Calculated properties

crystal, symmetry, functional, result
CuMnAsO6, P-31c, r2SCAN+U, abs(CQ) for Mn 1.89 MHz; highest Mn NQR frequency 0.567 MHz; As-site Vzz 1.63 ×10²¹ V/m²; ηQ(As) 0.00; abs(CQ) for As 12.2 MHz; highest As NQR frequency 6.11 MHz
scheelite-type NaTcO4, I41/a, r2SCAN, abs(CQ) for Tc 9.34 MHz; highest Tc NQR frequency 1.56 MHz; O-site Vzz 4.03 ×10²¹ V/m²; ηQ(O) 0.26; abs(CQ) for O 2.49 MHz; highest O NQR frequency 0.738 MHz
Dy2AlGe2, P4/mbm, r2SCAN, abs(CQ) for Ge 50.7 MHz; highest Ge NQR frequency 8.33 MHz
KLaSiS4, P21/m, r2SCAN+rVV10, abs(CQ) for La 43.3 MHz; highest La NQR frequency 8.31 MHz; Si-site Vzz -1.16 ×10²¹ V/m²; ηQ(Si) 0.48
Cs2PoBr2Cl4, I4/mmm, r2SCAN+rVV10, abs(CQ) for Cl 27.5 MHz; highest Cl NQR frequency 13.8 MHz
VRu2P, Cmcm, r2SCAN, abs(CQ) for Ru 52.2 MHz; highest Ru NQR frequency 15.1 MHz; P-site Vzz -4.03 ×10²¹ V/m²; ηQ(P) 0.96
tolovkite (IrSbS), -, r2SCAN, abs(CQ) for S 3.22 MHz; highest S NQR frequency 1.61 MHz
Cs2KAlSb2, Ibam, r2SCAN+rVV10, abs(CQ) for K 4.04 MHz; highest K NQR frequency 2.25 MHz; Al-site Vzz 0.098 ×10²¹ V/m²; ηQ(Al) 0.40; abs(CQ) for Al 0.347 MHz; highest Al NQR frequency 0.101 MHz